Simulation summary

Within rVV10, C$_{6}$Cl$_{4}$BrNO (P2$_{1}$, no. 4) is found to have a lowest optical phonon at the zone centre (negative if imaginary) of 10.00 cm⁻¹.
GaB4Sb3P2 (R3m) was studied in PET-OMat-S (machine-learned potential), where its lowest optical phonon at the zone centre (negative if imaginary) equals 25.37 cm⁻¹.
Within LDA, Y6FeAs2 (P-62m) is found to have a lowest optical phonon at the zone centre (negative if imaginary) of 50.51 cm⁻¹.
In3Ag2Co2Sb3 (P3m1) was studied in PBEsol, where its lowest optical phonon at the zone centre (negative if imaginary) equals 43.07 cm⁻¹.